- non-crystalline In-Ga oxide of metal composition In:Ga = 1:5, O atom (of a hydroxyl; neighbours Ga at 1.85 Å (which has 4 O), Ga at 1.97 Å (5 O); H at 1.019 Å; 1.02 Å from the defect) at interstitial H (charge -1; as a hydroxyl; nearest metals Ga at 2.5 Å, Ga at 2.5 Å, Ga at 2.7 Å, Ga at 3.0 Å and Ga at 3.1 Å): r²SCAN ΔSCF (remark: a learned potential made the glass; metals trap two of the electrons, and in HSE06 such forms are almost never as stable as charge +1; includes a lasting rearrangement of the glass; without the cell's charged background, about 0.2 eV higher per unit of positive charge) core-level O 1s binding-energy shift (relative to its element's mean in the defect-free film) 0.63 eV
- the gas-phase dissociative ionization e⁻ + RuI(CO) → RuI + CO⁺ + 2 e⁻: ωB97M-V//ωB97X-D3(BJ) (remark: not checked against measurements; a ground state's spin is unsure) thermochemical threshold energy at 0 K 15.78 eV
- rutile MgF2 [P42/mnm, #136], point defect Ta_Mg: DD-RSH-CAM highest stable charge 3 e, lowest stable charge -1 e
- orthorhombic (Pca2_1) ZrO2(001) ferroelectric capacitor with Mo-terminated MoN(0001) electrodes at zero bias, thickness 8 cation planes, NiAs-structured MoN strained in plane to the ferroelectric, atomically sharp interfaces, monodomain, polarization with respect to the cubic fluorite phase: RPBE on r²SCAN+rVV10 geometries (remark: not checked against measurements; the electrode is strained by up to 7.6%) out-of-plane electric field in the film (negative if it opposes the polarization) 3.8 MV/cm